Computed values

Q: What does PBEsol ΔSCF on r2SCAN+rVV10 geometries give for a surface Al atom (bonded to 9 Al, and to B of the adsorbate; 0.1 Å above the adsorbate-free surface's top heavy atom) beside the adsorbed product of the step BH3 → BH2* + H* on clean (111) surface of aluminum (surface concentration Γ = 0.91 nm⁻²) (remark: its lab check passed, but had no case like this; the product may have lower forms)?
A: The Al 2p3/2 core-level binding energy relative to E_F (calibrated against one experimental peak) is 72.52 eV and the aluminum 2p3/2 core-electron binding energy shift (ΔCEBE) from the same level in the substrate is -0.12 eV.

Q: What does r2SCAN ΔSCF on r2SCAN+rVV10 geometries give for a surface Al atom (bonded to 3 N and F; 1.8 Å below the adsorbate-free surface's top heavy atom; one of 2 alike) beside intact adsorbed MeOH on AlN(0001) with 3/4 ML of F (1 ML = one per top-layer Al atom) (surface concentration Γ = 1.00 nm⁻²) (remark: its lab check passed, but had no case like this; the slab has an unscreened polarization field; the slab's own field lowers the top's lines by roughly 0.55 eV against the substrate's; its calibration, in a metal, may not carry over; a bond of the surface opens)?
A: The Al 2p3/2 binding energy (referenced to the vacuum level of the adsorbate-free surface, calibrated to one measured line) is 81.05 eV.

Task: estimate the HSE06 ΔSCF on r2SCAN+rVV10 geometries result for a surface Al atom (bonded to 4 O, and to F of the adsorbate; 1.1 Å below the adsorbate-free surface's top heavy atom) beside reacted WF6 (split into F5W (on Al and O) and F (on Al)) on bare a-Al2O3 (surface concentration Γ = 0.90 nm⁻²) (remark: its lab check passed, but had no case like this; one small patch, and a learned potential made the glass; its calibration, in a metal, may not carry over; other products may be lower).
Answer: Al 2p3/2 binding energy (referenced to the vacuum level of the adsorbate-free surface, calibrated to one measured line) 80.47 eV